First-principles data

formula	symmetry	case	method	mean radial shift ⟨Δr⟩ of the defect's first neighbours (negative if inward) [Å]	largest displacement magnitude among host-lattice atoms [Å]
Li2S	Immm	neutral Li vacancy, under +3.6% of biaxial strain in the (110) plane, 24-atom cell	PBE	0.081	0.173